Computed values

monoclinic SnSi3CGe3 in Cm | PET-MAD-S 1.6 (machine-learned potential) | GH: 56.25 GPa | Hill-averaged Young's modulus: 138.7 GPa | ν_VRH: 0.233 | estimated Vickers hardness (empirical correlation): 8.494 GPa | vL (polycrystal): 5.945 km/s | S-wave velocity of the polycrystalline material: 3.507 km/s
trigonal TaSi3C4 in P3m1, N incorporated on the C sublattice (N_C) (site 2 of 8), 4.17% N | r2SCAN meta-GGA (remark: doubtful: the average over energy may be far from the value at the Fermi level itself, and can even change the other way) | N(E) within ~0.4 eV of EF: 0.134 states/eV per atom
monoclinic WSSe in Cm, 2D sheet, 2 layers | LAK (remark: doubtful) | E_vac − E_CBM: 4.00 eV
KCl, (110)-cut slab, about 11 Å thick, with Ag for the outermost K | r2SCAN meta-GGA | computed min. direct gap: 2.906 eV
(010)-oriented orthorhombic MgSiSb2 surface in Pna21, 9.0 Å film | HSE06@PBE | computed bandgap energy: 1.31 eV
Cd2HgZn2S5 in R3m | r2SCAN meta-GGA | directionally averaged hole effective mass (harmonic mean): 0.407 m_e
GeSi5N8 in I-4, neutral N vacancy (next to 1 Ge and 2 Si), 28-atom cell | GGA-PBE | computed width of the largest electronic gap close to EF: 1.204 eV | computed energy separation between the highest filled and lowest empty states: 0.276 eV
orthorhombic Y4SO5 in P21212 | GGA-PBEsol | average bond length from S to its 4 closest atoms: 2.717 Å